Computed values

[PBEsol] Ca2LaO6Ta [R-3, rhombohedral]: static εr = 29 [experiment: Ca(La0.5Ta0.5)O3 (alloy, perovskite, P21/c): static permittivity 23 (ceramic, microwave frequency)]
[PBEsol] CsScCdBr6 [P312]: static εr = 8
[LDA] cubic BaZrO3 [Pm-3m]: static εr = 59 [experiment: static permittivity 43 (cubic perovskite)]
[r2SCAN+D4] AgAlS2 [Pna21]: static εr = 8
[LDA+U] SeZn, +2.25% uniaxial deformation along [110], cell otherwise fixed: static εr = 10 [experiment: unstrained SeZn (F-43m): static permittivity 9.1 (unclamped)]
[PBEsol] Al2BGaP4 [R3m, rhombohedral] (remark: doubtful): static εr = 11
[PBEsol] CaMg3Se4 [Pm-3m, cubic]: static εr = 20
[r2SCAN] AgInMg2Se4 [I-42m, tetragonal], biaxial ε∥ = +0.75%, (100) plane: static εr = 8
[r2SCAN] AgCuSc2Se4 [Cm, monoclinic], at 3 GPa (remark: doubtful): static εr = 18
[PBEsol] In2AlGaP3As [Cm], +1% biaxial strain in the (010) plane (remark: doubtful): static εr = 14
[r2SCAN] zircon LuO4V, uniaxial [001] strain of +2.4%: static εr = 13
[r2SCAN] GaH5Rb2 [I4mm, tetragonal], using the Rb2AuH5 cell parameters: static εr = 7
[PBEsol] GaMgRhTi [F-43m, cubic]: static εr = 40
[PBEsol] KTlS [P21/m]: static εr = 11
[r2SCAN] post-perovskite CaO3Sn, +2% uniaxial deformation along [100], cell otherwise fixed: static εr = 13 [experiment: unstrained CaO3Sn (Pnma): static permittivity 14 (ceramic)]
[r2SCAN] InO3Sb [Pnma, orthorhombic]: static εr = 21
[r2SCAN] ClHfS2Tl [P21/m, monoclinic]: static εr = 23
[r2SCAN] Ca6Se8Zr [Fm-3m, cubic]: static εr = 12
[r2SCAN] Br5CaClLi2Mg [P1, triclinic]: static εr = 9
[PBEsol] Ga2Na2O2SSe [Pm, monoclinic], biaxial ε∥ = -2%, (001) plane: static εr = 7
[r2SCAN] BBa3O3P [P63/mmc, hexagonal]: static εr = 15
[r2SCAN] SrMgTl2Cl6 [R-3]: static εr = 13
[r2SCAN] Ga3O8ScZn2 [R-3m, rhombohedral], using the Zn2AlGa3O8 cell parameters: static εr = 10
[r2SCAN] LiAgTa2S6 [R3] (remark: doubtful): static εr = 44
[SG4] CdHgMg2SSe3 [Amm2, orthorhombic] (remark: doubtful): static εr = 11
[r2SCAN+D3(BJ)] Ba2BrH3 [P-3m1, trigonal]: static εr = 10
[r2SCAN] CsTiO6I [P312], -3% biaxial strain in the (0001) plane, other dimensions held: static εr = 9
[r2SCAN] Ag3NbS2SeTe [Cm, monoclinic]: static εr = 6
[r2SCAN+D3(BJ)] InNbO4 [Pnc2], +2.4% biaxial strain in the (001) plane, other dimensions held: static εr = 21
[PBEsol] F4LuS4Sc3 [I4mm, tetragonal], +2.25% biaxial strain in (110), no Poisson relaxation (remark: doubtful): static εr = 26
[PBEsol] AsBeNa [P63/mmc, hexagonal]: static εr = 12
[PBEsol] BaLa4O10SrZn2 [I422, tetragonal]: static εr = 56